Formula & Symmetry & Case & Functional & Remark & Work function φ [eV] \\
\hline
orthorhombic CrN$_3$Zr$_2$ & Immm & (010) facet, 6.7 Å thin film & r²SCAN & doubtful & 2.87 \\
tetragonal FeHfNiSi$_2$ & I$\bar{4}$m2 & (100) facet, 5.5 Å thin film & HISS & doubtful & 4.63 \\
rhombohedral C$_3$Hf$_4$ & R$\bar{3}$m & (11$\bar{2}$0) facet, 6.5 Å thin film & r²SCAN & - & 3.17 \\
monoclinic MoV$_{10}$ & C2/m & (100) facet, 15.9 Å thin film & r2SCAN-L & - & 3.63 \\
Hf2TiC2 & C2/m & (100) surface, 9.5 Å film & LDA & - & 3.41 \\
Be6NiZn & R-3m & (11-20) surface, 7.3 Å film & HSE & - & 5.03 \\
trigonal AgAlCo$_2$ & P3m1 & (11$\bar{2}$0) facet, 5.4 Å thin film & HSE & - & 4.16 \\
monoclinic Au$_3$Bi$_2$Sn$_2$ & C2/m & (110) facet, 12.1 Å thin film & HSE & - & 4.46 \\